Computed values

PbSiGe2 in R3m, no. 160, biaxially strained by -2% in the (11-20) plane by DFT-PBE (remark: doubtful: the k-mesh, or the interpolation on it, may be too coarse) => D(E) averaged from about 0.2 eV below to about 0.2 eV above EF 0.141 states/eV per atom, mean Fermi speed 5.717 10⁵ m/s
LaGdV2O6 in P4/mmm, no. 123 by vdW-DF-cx+U (remark: not the ground state; doubtful) => D(E) averaged from about 0.2 eV below to about 0.2 eV above EF 0.637 states/eV per atom, spin polarisation near the Fermi level 49.31 %
h-TiAl2, under uniaxial strain of +2.4% in the [100] direction by PW91 => D(E) averaged from about 0.2 eV below to about 0.2 eV above EF 0.475 states/eV per atom
HfTi2NiSi4 in Pm, -0.75% biaxial strain in the (100) plane by DFT (LDA) => D(E) averaged from about 0.2 eV below to about 0.2 eV above EF 0.585 states/eV per atom
Ag4VO4 in I-4, +1% biaxial strain in the (100) plane by DFT-PBE (remark: doubtful) => D(E) averaged from about 0.2 eV below to about 0.2 eV above EF 0.193 states/eV per atom
CoB in Pnma, no. 62, external pressure of 5 GPa by DFT-PBEsol (remark: doubtful) => D(E) averaged from about 0.2 eV below to about 0.2 eV above EF 0.181 states/eV per atom
HfZrNbN3 in Imm2, no. 44, under uniaxial strain of +2% in the [100] direction by DFT-PBEsol => D(E) averaged from about 0.2 eV below to about 0.2 eV above EF 0.315 states/eV per atom, strain energy Es 5.024 meV per atom, uniaxial stress (+ tensile, − compressive) 7.437 GPa
ScNbGa2 in P4/mmm by rSCAN => D(E) averaged from about 0.2 eV below to about 0.2 eV above EF 0.602 states/eV per atom, mean Fermi speed 2.996 10⁵ m/s
antiperovskite Cr3GaN by DFT-r2SCAN => D(E) averaged from about 0.2 eV below to about 0.2 eV above EF 0.906 states/eV per atom
HfZr3C4 in Pm-3m, no. 221, biaxially strained by +1.2% in the (110) plane by DFT-PBE => D(E) averaged from about 0.2 eV below to about 0.2 eV above EF 0.143 states/eV per atom
CoAuGa3 in P3m1, no. 156 by DFT-PBEsol => D(E) averaged from about 0.2 eV below to about 0.2 eV above EF 0.242 states/eV per atom
WSbI in P-6m2, no. 187 by optB88-vdW => D(E) averaged from about 0.2 eV below to about 0.2 eV above EF 0.927 states/eV per atom
Fe2Ni in P-3m1, no. 164 by DFT-r2SCAN => D(E) averaged from about 0.2 eV below to about 0.2 eV above EF 0.839 states/eV per atom, mean Fermi speed 3.508 10⁵ m/s, spin polarisation near the Fermi level -68.94 %, maximum local spin moment 2.776 μ_B
HfZrWMo3 in R3m, -3% biaxial strain in the (0001) plane by DFT-r2SCAN => D(E) averaged from about 0.2 eV below to about 0.2 eV above EF 0.454 states/eV per atom
PdIn2Zn in Pmm2, no. 25, constrained to the PdCd2Zn lattice by DFT-r2SCAN => D(E) averaged from about 0.2 eV below to about 0.2 eV above EF 0.277 states/eV per atom, mean Fermi speed 7.800 10⁵ m/s
Ti3PtSi4 in Pm by DFT-PBE => D(E) averaged from about 0.2 eV below to about 0.2 eV above EF 0.632 states/eV per atom